Q: What does r2SCAN meta-GGA give for Fe8CoRhPt2 [C2/m, monoclinic]?
A: The density of states within about 0.4 eV of the Fermi level is 0.622 states/eV per atom, the spin polarisation near the Fermi level is -59.68 %, the largest spin moment on one atom is 3.053 μB and the energy of mixing from Fe4RhPt and Fe4CoPt in the Cmmm structure is -0.478 meV/atom.

Task: estimate the HSE12s result for NiPS [Pca21, orthorhombic].
Answer: density of states within about 0.4 eV of the Fermi level 0.460 states/eV per atom

Q: What does r²SCAN+D3(BJ) give for Ba2TaRuO6 [Fm-3m]?
A: The density of states within about 0.4 eV of the Fermi level is 0.296 states/eV per atom, the spin polarisation near the Fermi level is -83.54 % and the largest spin moment on one atom is 0.680 μB.

Task: estimate the EV93 result for TmAuSn [F-43m, cubic].
Answer: density of states within about 0.4 eV of the Fermi level 1.990 states/eV per atom, spin polarisation near the Fermi level -77.88 % and largest spin moment on one atom 1.452 μB

Task: estimate the r2SCAN meta-GGA result for Pb substituting for Ag in AgCuGa4 [P4/mmm] (1 in 4).
Answer: density of states within about 0.4 eV of the Fermi level 0.281 states/eV per atom

Q: What does HSEsol give for Ca6LaTe8 [I4/mmm]?
A: The density of states within about 0.4 eV of the Fermi level is 0.345 states/eV per atom.

Q: What does r²SCAN+SOC give for TaCu4Zn5 [P4/mmm]?
A: The density of states within about 0.4 eV of the Fermi level is 0.284 states/eV per atom.

Q: What does OFR2 give for a Cr(Nb)^0 center in CrNbCN [R3m, rhombohedral] (28-site supercell)?
A: The density of states within about 0.4 eV of the Fermi level is 0.370 states/eV per atom, the spin polarisation near the Fermi level is 9.67 %, the net spin moment of the cell is 18.71 μB and the largest spin moment on one atom is 2.579 μB.

Task: estimate the DFT (PBEsol) result for a neutral Cu vacancy in Ca5Cu2Cd [I4/mcm] (32-atom cell).
Answer: density of states within about 0.4 eV of the Fermi level 0.757 states/eV per atom

Q: What does HSE06 hybrid DFT give for Sb substituting for Nb (next to 2 C and 4 N) in TiNb3C2N2 [I4/mmm] (1 in 12)?
A: The density of states within about 0.4 eV of the Fermi level is 0.300 states/eV per atom.

Q: What does r²SCAN+SOC give for an Au(Rh) center in YRhBi2 [C2/m, monoclinic] (on 1 of 8 sublattice sites) (remark: doubtful: the cells may differ in a second way, such as a distortion that only some of them made, so their differences needn't come from the stated change)?
A: The density of states within about 0.4 eV of the Fermi level is 0.518 states/eV per atom.

Q: What does r²SCAN+SOC give for a Ti(Sb) center in famatinite-type Cu3SbSe4 (on 1 of 4 sublattice sites)?
A: The density of states within about 0.4 eV of the Fermi level is 0.409 states/eV per atom.

Task: estimate the r2SCAN meta-GGA result for an O(i)^0 center in SrScPd2Al [I-4m2, tetragonal] (25-site supercell).
Answer: density of states within about 0.4 eV of the Fermi level 0.592 states/eV per atom

Task: estimate the r2SCAN meta-GGA result for an Ag(Al) center in β1-Cu3Al (on 1 of 8 sublattice sites).
Answer: density of states within about 0.4 eV of the Fermi level 0.260 states/eV per atom

Task: estimate the HISS result for TaW2SnS8 [Imm2, orthorhombic].
Answer: density of states within about 0.4 eV of the Fermi level 0.157 states/eV per atom

Q: What does r²SCAN+D3(BJ) give for Mg7Au2In [I4/mmm, tetragonal]?
A: The density of states within about 0.4 eV of the Fermi level is 0.364 states/eV per atom.

Task: estimate the vdW-DF3-opt2 result for ScTiVIr2 [I-4m2, tetragonal].
Answer: density of states within about 0.4 eV of the Fermi level 0.844 states/eV per atom

Task: estimate the SOGGA result for Sr2Ag3AlSn4 [C222, orthorhombic].
Answer: density of states within about 0.4 eV of the Fermi level 0.266 states/eV per atom

Q: What does BEEF-vdW give for a Ta(Ti) center in Ti3AlC [Pm-3m, cubic] (on 1 of 24 sublattice sites)?
A: The density of states within about 0.4 eV of the Fermi level is 0.733 states/eV per atom.

Q: What does DFT (PBEsol) give for Ca4Ir4Ru3Au [P2/m, monoclinic]?
A: The density of states within about 0.4 eV of the Fermi level is 1.032 states/eV per atom, the shear modulus (Hill average) is 51.18 GPa, the Young's modulus (Hill average) is 138.8 GPa, the highest zone-centre vibration of the computed cell is 251.9 cm⁻¹, the Poisson's ratio (Hill average) is 0.356 and the longitudinal speed of sound in a polycrystal is 4.527 km/s.

Task: estimate the AM05 result for YCoAl5 [P4/mmm, tetragonal].
Answer: density of states within about 0.4 eV of the Fermi level 0.317 states/eV per atom

Q: What does HSE12s give for Sn substituting for Sb (site 2 of 3) in La2AuSb4 [P-4m2] (25% Sn)?
A: The density of states within about 0.4 eV of the Fermi level is 0.432 states/eV per atom.

Q: What does HSE06 hybrid DFT give for a Fe(Ga) center (site 1 of 2) in GaAl2N2As [P1, triclinic] (on 1 of 8 sublattice sites)?
A: The density of states within about 0.4 eV of the Fermi level is 0.043 states/eV per atom, the spin polarisation near the Fermi level is 6.55 %, the net spin moment of the cell is 3.586 μB and the largest spin moment on one atom is 3.434 μB.

Q: What does DFT (PBEsol) give for SrCa2Cu2 [P4/mbm, tetragonal]?
A: The density of states within about 0.4 eV of the Fermi level is 0.704 states/eV per atom.

Q: What does HSE06 hybrid DFT give for a neutral Ru vacancy (next to 3 Ga and 5 Ti) in Ti2Ru3Ga [P-3m1] (36-atom cell)?
A: The density of states within about 0.4 eV of the Fermi level is 0.394 states/eV per atom.

Q: What does r²SCAN+SOC give for a V(Si)^0 center (next to 2 Ge, 4 Mo, 4 Ru and 4 Si) in Mo2Ru3Si3Ge2 [P2/m, monoclinic] (30-site supercell)?
A: The density of states within about 0.4 eV of the Fermi level is 0.575 states/eV per atom.

Q: What does r²SCAN+SOC give for a V(La)^0 center (14-fold site) in La5Pd2Au [I4/mcm, tetragonal] (32-site supercell)?
A: The density of states within about 0.4 eV of the Fermi level is 1.093 states/eV per atom.

Task: estimate the HSE06 hybrid DFT result for Sb substituting for Sn in Ti3Sn [Pm-3n] (1 in 8).
Answer: density of states within about 0.4 eV of the Fermi level 1.053 states/eV per atom

Q: What does vdW-DF3-opt2 give for a H(i)^0 center in Ti4Nb3Pt2 [P-3m1, trigonal] (36-site supercell)?
A: The density of states within about 0.4 eV of the Fermi level is 0.720 states/eV per atom.

Q: What does r2SCAN meta-GGA give for Cd substituting for Mg (site 1 of 4) in Mg9In2Al [P4/mmm] (1 in 36)?
A: The density of states within about 0.4 eV of the Fermi level is 0.372 states/eV per atom.

Task: estimate the HSE06 hybrid DFT result for Ti16Cu2Ag9 [C2/m, monoclinic] (pair in the far arrangement).
Answer: density of states within about 0.4 eV of the Fermi level 0.508 states/eV per atom

Task: estimate the HSE12 result for a Mo(Ru) center (site 5 of 5) in Ru5Ir2Ni3 [P3m1, trigonal] (20% Mo doping).
Answer: density of states within about 0.4 eV of the Fermi level 0.412 states/eV per atom, spin polarisation near the Fermi level 0.25 %, net spin moment of the cell 3.68 μB and largest spin moment on one atom 1.409 μB